Calculated properties

PET-OMat-S (machine-learned potential) run on Cd2SeTe (P3m1) finished: elastic stiffness c44 = 11.86 GPa, isotropic Poisson ratio (VRH) = 0.341, polycrystalline longitudinal sound velocity = 3.242 km/s, S-wave velocity of the polycrystalline material = 1.591 km/s, Debye temperature ΘD from the average sound velocity = 165.8 K
PET-MAD-S 1.6 (machine-learned potential) run on ordered In₀.₈Ga₀.₂P₀.₆Sb₀.₄ (112̄0) (No. 160), thickness t = 4.3 Å finished: specific surface energy = 0.42 J m-2
PBE+D3(BJ) run on Ta2PdS6 (C2/m), sheet, 2 layers finished: D(E) averaged from about 0.2 eV below to about 0.2 eV above EF = 0.150 states/eV per atom
DFT (PBE) run on ZrNb (001) (No. 11), thickness t = 11.3 Å (remark: doubtful: it includes the strain energy of another functional's geometry) finished: specific surface energy = 1.63 J m-2
PET-OMat-S+D3(BJ) (machine-learned potential) run on Li2ScBiS4 (C2/m) finished: lowest zone-centre optic mode frequency (negative when imaginary) = 81.15 cm⁻¹
DFT-LDA run on TiSn₄S₁₀ (No. 12), sheet, N = 2 layers finished: calculated minimum vertical band gap = 0.840 eV
DFT (PBE) run on Pd5Cu2 (C2/m), (100) surface, 16.4 Å film finished: mean nearest-neighbour (NN) spacing = 2.643 Å, z_max − z_min of the slab's atomic positions = 15.27 Å, shortest interatomic distance d_min = 2.608 Å
r2SCAN meta-GGA run on ordered Ta₀.₂₅Nb₀.₇₅N (No. 8) finished: D(E) averaged from about 0.4 eV below to about 0.4 eV above EF = 0.110 states/eV per atom